Simulation summary

Formula & Space group & System & Method & Remark & Result \\
\hline
LiVO3 & R3c, No. 161 & - & DFT-r2SCAN & - & net magnetic moment μ 0.00 Bohr magnetons per atom \\
cubic InP & F-43m, No. 216 & - & perturbation theory (r²SCAN) & - & high-frequency dielectric constant used as input to AMSET 9.6 \\
TbFe4Si2 & Pnnm, No. 58 & - & DFT-r2SCAN & - & elastic shear modulus 76 GPa; E-modulus 191 GPa \\
Ca2InN & Cmcm, No. 63 & - & r²SCAN+rVV10 & - & net magnetic moment μ 0.00 Bohr magnetons per atom \\
chalcopyrite-type ZnSiP2(1 1 0) slab & - & - & r²SCAN+rVV10 & - & E_surf 1.12 J/m² \\
Cs2AgScCl6 & Fm-3m, No. 225 & - & DFT-r2SCAN & - & ΔEf -2.10 eV per atom \\
Y4P2Cl3 & P-3m1, No. 164 & - & vdW-DF-cx & - & ΔEf -1.94 eV per atom \\
Bi4SnTe7 & P-3m1, No. 164 & - & MPB, on r²SCAN+rVV10 with the gap of HSE06 & the shortest wavelength that was tried & minimum wavelength for anomalous GVD in a waveguide 1696 nm \\
chalcopyrite AgAlTe2 & - & - & PBEsol, with the gap widened to HSE06's & - & electronic part of the relative permittivity after widening the bandgap to that of HSE06 7.5; static relative permittivity εr with the bandgap opened to match HSE06 9.5 \\
ZnGaPS & R3m, No. 160 & - & HSE06+D3 & without LO-TO splitting & highest phonon wavenumber at q = 0 (without LO–TO splitting) 393 cm^-1 \\
ordered Ge0.25Si0.75O2 & P3221, No. 154 & - & Boltzmann equation in r²SCAN & - & Wigner coherence term as a fraction of the total lattice thermal conductivity at 300 K (r2SCAN, Boltzmann transport) 14.00 %; κL,max/κL,min at 300 K (r2SCAN, BTE) 2.25; minimum over directions of the lattice thermal conductivity κl at 300 K from r2SCAN Boltzmann transport 3.08 W/(m K); average frequency-normalised phonon linewidth at 300 K (Boltzmann transport, r2SCAN) 1.70 %; lattice thermal conductivity (κxx + κyy + κzz)/3 at 300 K in r2SCAN 4.36 W/(m K) \\
SrGa2S4 & Cccm & - & DFT-r2SCAN & - & cell volume per atom 23.9 Å³ per atom \\
AgAlCl4(1 2 3) slab & I-4, No. 82 & - & r²SCAN+rVV10 & - & E_surf 0.21 J/m² \\
Y5Ga2O2(1 2 1) slab & Imma, No. 74 & - & DFT-r2SCAN & - & E_surf 1.07 J/m² \\
K2CuNbSe4 & Fddd, No. 70 & - & HSEsol & - & high-frequency dielectric constant 4.75; minimum optical phonon frequency at q = 0 23 cm^-1; highest zone-centre vibrational frequency including the LO shift 351 cm^-1 \\
BaLaO & P4/nmm, No. 129 & - & DFT-r2SCAN & - & cell volume per atom 39.0 Å³ per atom \\
Ni5Ge & Cmme & - & r²SCAN, from the Fermi surface & - & direction-averaged plasma frequency 2.55 eV \\
Nd2Sb & I4/mmm, No. 139 & - & r²SCAN+rVV10 & - & elastic shear modulus 36 GPa; E-modulus 90 GPa \\
MnFe4Ga & P-1 & (1-11) surface & DFT-r2SCAN & - & E_surf 2.15 J/m² \\
BaInGeH & P3m1, No. 156 & - & DFT-r2SCAN & - & net magnetic moment μ 0.00 Bohr magnetons per atom \\
PbTbCuSe3 & Pnma, No. 62 & - & Boltzmann equation in r²SCAN & - & average frequency-normalised phonon linewidth at 300 K (Boltzmann transport, r2SCAN) 8.32 % \\
CaAl2Sb2O7 & R32, No. 155 & - & DFT-r2SCAN & - & κL along a at 300 K (BTE, r2SCAN) 5.52 W/(m K); component of the lattice thermal conductivity tensor along b at 300 K (DFT-r2SCAN, BTE) 5.52 W/(m K); κL along c at 300 K (r2SCAN-BTE) 4.06 W/(m K); mean free path above which phonons carry half of the heat at 300 K (Boltzmann transport, r²SCAN) 33.4 nm; direction-averaged phonon thermal conductivity of the isotopically pure crystal at 300 K from the Boltzmann transport equation with r2SCAN 5.05 W/(m K); fractional four-phonon contribution to the inverse lifetime of heat-carrying phonons at 300 K from Boltzmann transport theory at the r2SCAN level 7.8 % \\
TiSnO4 & I41/amd & - & DFT-r2SCAN & - & net magnetic moment μ 0.00 Bohr magnetons per atom \\
BaNi2F6 & P-31m, No. 162 & - & r²SCAN+U & the magnetic order is undecided & net magnetic moment μ 0.44 Bohr magnetons per atom \\
Ba4Cu3Mn2O4S4(0 1 2) slab & Ibam, No. 72 & - & DFT-r2SCAN & - & E_surf 0.65 J/m² \\
Ti5Re4Al & P4/m, No. 83 & spin-orbit: if heavy & the bands' velocities (r²SCAN, with PBEsol's spin-orbit correction) & - & ħω_p (r²SCAN) 3.30 eV \\
Sm5Ir2Tl & I4/mcm & (001) surface & DFT-r2SCAN & - & E_surf 0.79 J/m² \\
Ir3Se8 & R-3 & - & phonons alone in r²SCAN, at 300 K & - & r2SCAN electron mean free path at 300 K 3.8 nm \\
Ag2Ga2TeSe3(2 0 -1) slab & C2, No. 5 & - & r²SCAN+rVV10 & - & E_surf 0.46 J/m² \\
Ca2MgBi2 & Cmc21, No. 36 & - & DFT-r2SCAN & - & net magnetic moment μ 0.00 Bohr magnetons per atom \\
MoOF3 & Cmcm, No. 63 & - & DFT-HSE06 & - & computed band gap 0.92 eV \\
Gd3InO6 & R-3 & - & DFT-HSE06 & - & computed minimum vertical gap between the valence and conduction bands 5.21 eV; computed electronic band gap Eg with SOC included 4.97 eV \\